Crystal	Symmetry	Functional	Theoretical largest E_g near the Fermi energy [eV]	Theoretical HOMO-LUMO energy gap ΔE_HL [eV]
Tl5Se2I	I4/mcm	PBEsol	0.366	0.366